{"formula": "amorphous HfO2 with 6.7 OH per nm²", "case": "bis(ethylcyclopentadienyl)ruthenium adsorbed on a full inhibitor layer of aniline (bound by aniline + OH* → C6H6N* + H2O; 4.2 per nm²), 1.19 nm² cell", "xc": "transition-state theory on r2SCAN+rVV10", "remark": "not checked against measurements; one patch of a glass that a learned potential made; with estimated vibrations", "Arrhenius desorption activation energy of the intact molecule at 250 °C [eV]": 0.67, "base-10 logarithm of the Arrhenius A factor for non-dissociative desorption in s⁻¹ at 250 °C": 18.2, "log10[k_des,mol (s⁻¹)] at 150 °C": 10.3, "log10[k_des,mol (s⁻¹)] at 250 °C": 11.8, "log10[k_des,mol (s⁻¹)] at 350 °C": 12.8}
{"formula": "gas-phase reaction ZnH(NiPr2) → ZnH(NHiPr) + propene", "xc": "PBE0-D3(BJ)", "remark": "not checked against measurements", "reaction enthalpy ΔH_r at T = 298 K [kJ/mol]": 83.1, "molar reaction entropy Δ_rS_m at 298 K and 1 bar [J/(mol K)]": 193}